Computed values

C15 Co2Nb (space group Fd-3m) ((001) plane strained biaxially by +2%, remaining dimensions unchanged) was studied in PET-MAD-S 1.6 (machine-learned potential), where its E_strained − E_unstrained equals 14.66 meV atom⁻¹ and its avg. in-plane stress (+ = tension) equals 9.074 GPa.
AuTh (space group Cmcm) (+3% (001) biaxial strain) was studied in SevenNet-l3i5 (machine-learned potential), where its E_strained − E_unstrained equals 10.51 meV atom⁻¹ and its avg. in-plane stress (+ = tension) equals 2.121 GPa.
Within DFT (r2SCAN), AsBiGa2 (space group P-4m2) (-0.75% (110) biaxial strain) is found to have an E_strained − E_unstrained of 0.819 meV atom⁻¹ and an avg. in-plane stress (+ = tension) of -0.668 GPa.
Within SevenNet-l3i5 (machine-learned potential), B11 CuTi (under uniaxial strain of -1.6% in the [100] direction) is found to have an E_strained − E_unstrained of 0.658 meV atom⁻¹ and a uniaxial stress σ (positive in tension) of -0.900 GPa.
Within DFT (r2SCAN), cadmium metastannate (space group R32) (+3% (0001) biaxial strain) is found to have an E_strained − E_unstrained of 21.81 meV atom⁻¹ and an avg. in-plane stress (+ = tension) of 8.849 GPa.
Within rigid-ion Morse (force field), ordered Mg0.5Zn0.5O (space group R3m) (under uniaxial strain of +2.4% in the [11-20] direction) is found to have an E_strained − E_unstrained of 1.682 meV atom⁻¹ and a uniaxial stress σ (positive in tension) of 1.804 GPa.
AsClGa2 (space group Pmn2_1) (-2% (001) biaxial strain) was studied in PET-MAD-S 1.6 (machine-learned potential), where its E_strained − E_unstrained equals 3.161 meV atom⁻¹ and its avg. in-plane stress (+ = tension) equals -0.909 GPa.
Within DFT (PBEsol), ordered In0.2Ga0.4Al0.4Sb (space group Imm2) ((100) plane strained biaxially by +2%, remaining dimensions unchanged) is found to have an E_strained − E_unstrained of 8.547 meV atom⁻¹ and an avg. in-plane stress (+ = tension) of 2.219 GPa.
Within PBE+D3(BJ), ordered In0.75Ga0.25Se0.625S0.375 (space group P3m1) (uniaxial strain ∥ [1-100]: +3%, transverse dimensions constant) is found to have an E_strained − E_unstrained of 5.113 meV atom⁻¹ and a uniaxial stress σ (positive in tension) of 2.052 GPa.
Within PET-MAD-S 1.6 (machine-learned potential), delta′-dititanium nitride (+1.5% (001) biaxial strain) is found to have an E_strained − E_unstrained of 6.742 meV atom⁻¹ and an avg. in-plane stress (+ = tension) of 5.568 GPa.
Within rigid-ion Morse (force field), Mg3ZnO4 (space group Pm-3m) (+2.4% uniaxial strain along [111], other dimensions held) is found to have an E_strained − E_unstrained of 5.266 meV atom⁻¹ and a uniaxial stress σ (positive in tension) of 7.387 GPa.
Within SevenNet-l3i5 (machine-learned potential), BFO (space group R3c) (+1% (10-10) biaxial strain) is found to have an E_strained − E_unstrained of 1.059 meV atom⁻¹ and an avg. in-plane stress (+ = tension) of 1.294 GPa.